First-principles data

* ThCr2Si2-type As2BaRu2 (space group I4/mmm, No. 139): isotropic Eliashberg theory in PBEsol Tc (isotropic Migdal–Eliashberg) 0.0 K